Simulation summary

crystal  space group  case  theory  remark  result
trigonal Sn7Ge3PbSi  P3m1, no. 156  -  PBEsol+D3  -  density of states N(E) averaged over approximately E_F ± 0.4 eV 0.101 states/eV per atom
orthorhombic TiIrSi  Pnma, no. 62  -  r²SCAN+rVV10  -  density of states N(E) averaged over approximately E_F ± 0.4 eV 0.610 states/eV per atom
cubic Y3BiO  Pm-3m, no. 221  -  LDA (VWN)  -  density of states N(E) averaged over approximately E_F ± 0.4 eV 1.009 states/eV per atom
cubic Ca6AlPbO2  Fm-3m, no. 225  -  PBEsol  -  density of states N(E) averaged over approximately E_F ± 0.4 eV 0.522 states/eV per atom; Hill-averaged shear modulus G_H 33.61 GPa; Hill Young's modulus E_H 84.00 GPa; maximum zone-centre vibrational frequency of the computational cell 329.2 1/cm; energy of mixing ΔE_mix (reference states: Ca3AlO and Ca3PbO, both in space group Pm-3m) 11.23 meV per atom; ν_VRH 0.250
Ca2CoNiN2  Pmmm  -  OFR2  -  density of states N(E) averaged over approximately E_F ± 0.4 eV 0.599 states/eV per atom
orthorhombic Pd9AlIn2  Immm, no. 71  -  r²SCAN+rVV10  -  density of states N(E) averaged over approximately E_F ± 0.4 eV 0.451 states/eV per atom; energy of mixing ΔE_mix (reference states: Pd3In and Pd3Al, both in space group I4/mmm) 0.664 meV per atom
CrRh2Pt  C2/m  -  r2SCAN  -  density of states N(E) averaged over approximately E_F ± 0.4 eV 1.069 states/eV per atom; DOS spin polarization near E_F 33.20 %; maximum spin magnetic moment on a single atom 2.834 Bohr magnetons
trigonal WMoSi4C6  P3m1, no. 156  -  LAK  -  density of states N(E) averaged over approximately E_F ± 0.4 eV 0.281 states/eV per atom
CuAg2SbTe4  Cmmm  -  MS0  -  density of states N(E) averaged over approximately E_F ± 0.4 eV 0.462 states/eV per atom
Ti6MoW3Al2  I4mm  -  r2SCAN  -  density of states N(E) averaged over approximately E_F ± 0.4 eV 0.940 states/eV per atom; maximum zone-centre vibrational frequency of the computational cell 339.5 1/cm; energy of mixing ΔE_mix (reference states: Ti3Mo2Al and Ti3W2Al, both in space group P4/mmm) -0.093 meV per atom
cubic GaP2  Pa-3, no. 205  lattice parameters set to SiP2 values  HSE12s  doubtful  density of states N(E) averaged over approximately E_F ± 0.4 eV 0.345 states/eV per atom
rhombohedral Y6NbSe12  R-3, no. 148  -  r2SCAN  -  density of states N(E) averaged over approximately E_F ± 0.4 eV 0.489 states/eV per atom
monoclinic GaPV2O8  C2/m, no. 12  lattice parameters set to AlGaV2O8 values  PBEsol  -  density of states N(E) averaged over approximately E_F ± 0.4 eV 0.407 states/eV per atom; DOS spin polarization near E_F 90.11 %; maximum spin magnetic moment on a single atom 0.694 Bohr magnetons
orthorhombic RuPtO4  Cmmm, no. 65  -  r²SCAN+SOC  -  density of states N(E) averaged over approximately E_F ± 0.4 eV 0.379 states/eV per atom; maximum spin magnetic moment on a single atom 0.817 Bohr magnetons; magnitude of the largest atomic orbital magnetic moment 0.045 Bohr magnetons
Sc3PtCu2  P2/m  -  LDA  -  density of states N(E) averaged over approximately E_F ± 0.4 eV 0.726 states/eV per atom
trigonal TaTi2Co9  P-3m1, no. 164  -  r2SCAN  -  density of states N(E) averaged over approximately E_F ± 0.4 eV 1.049 states/eV per atom; maximum zone-centre vibrational frequency of the computational cell 303.2 1/cm
AlGa  Cm  -  LDA  -  density of states N(E) averaged over approximately E_F ± 0.4 eV 0.244 states/eV per atom
tetragonal Ti8Fe2ZnCd  I4/mmm, no. 139  -  vdW-DF-C09  -  density of states N(E) averaged over approximately E_F ± 0.4 eV 0.796 states/eV per atom
LaZn  R-3m  -  PBEsol  -  density of states N(E) averaged over approximately E_F ± 0.4 eV 0.931 states/eV per atom; Hill-averaged shear modulus G_H 28.41 GPa; Hill Young's modulus E_H 72.42 GPa; maximum zone-centre vibrational frequency of the computational cell 123.3 1/cm; ν_VRH 0.274; longitudinal acoustic velocity (polycrystalline average) 3.677 km/s
TaVC2  P4/mmm  -  HSE06  -  density of states N(E) averaged over approximately E_F ± 0.4 eV 0.381 states/eV per atom; maximum zone-centre vibrational frequency of the computational cell 716.2 1/cm; energy of mixing ΔE_mix (reference states: TaC and VC, both in space group Fm-3m) 76.47 meV per atom
InB5P3Sb3  P3m1  -  PBEsol  -  density of states N(E) averaged over approximately E_F ± 0.4 eV 0.157 states/eV per atom; c11 185.0 GPa; c12 80.78 GPa; c13 15.96 GPa; c33 99.41 GPa; c44 -10.80 GPa
monoclinic SrNiSi2  C2/m, no. 12  -  MS-PBEl  -  density of states N(E) averaged over approximately E_F ± 0.4 eV 0.341 states/eV per atom
tetragonal MgCu4P2  P42/mnm, no. 136  (001) in-plane biaxial strain of -1.6%  PBEsol  -  density of states N(E) averaged over approximately E_F ± 0.4 eV 0.159 states/eV per atom; strain energy 3.694 meV per atom; mean biaxial stress (tension positive) -2.853 GPa
rhombohedral CaYIrRh3  R3m, no. 160  -  LDA  -  density of states N(E) averaged over approximately E_F ± 0.4 eV 0.850 states/eV per atom
tetragonal Mg2Au2AlGa  P-4m2, no. 115  -  PBEsol  -  density of states N(E) averaged over approximately E_F ± 0.4 eV 0.377 states/eV per atom; maximum zone-centre vibrational frequency of the computational cell 286.6 1/cm; energy of mixing ΔE_mix (reference states: MgAuGa and MgAuAl, both in space group F-43m) -1.582 meV per atom
trigonal NbMo3S4Se2Te2  P3m1, no. 156  -  optB88-vdW  -  density of states N(E) averaged over approximately E_F ± 0.4 eV 0.399 states/eV per atom
SrCaPtAg  C2  -  r²SCAN+D3(BJ)  -  density of states N(E) averaged over approximately E_F ± 0.4 eV 0.396 states/eV per atom
trigonal Ga2Al4N5P  P3m1, no. 156  (11-20) in-plane biaxial strain of +2.25%  PBEsol  -  density of states N(E) averaged over approximately E_F ± 0.4 eV 0.085 states/eV per atom; strain energy 11.93 meV per atom; mean biaxial stress (tension positive) 6.826 GPa
V3CrMo  Cmcm  -  rev-vdW-DF2  -  density of states N(E) averaged over approximately E_F ± 0.4 eV 1.151 states/eV per atom
tetragonal MnGaSn  I4mm, no. 107  -  PBEsol+SOC  -  density of states N(E) averaged over approximately E_F ± 0.4 eV 0.685 states/eV per atom; maximum spin magnetic moment on a single atom 3.200 Bohr magnetons; magnitude of the largest atomic orbital magnetic moment 0.039 Bohr magnetons
NbS2  C2/m  -  LDA  -  density of states N(E) averaged over approximately E_F ± 0.4 eV 0.532 states/eV per atom; maximum zone-centre vibrational frequency of the computational cell 410.5 1/cm
CuS  P63mc  +2.4% biaxial strain in the (0001) plane  r²SCAN+D3(BJ)-ATM  -  density of states N(E) averaged over approximately E_F ± 0.4 eV 0.790 states/eV per atom; strain energy 7.749 meV per atom; mean biaxial stress (tension positive) 2.939 GPa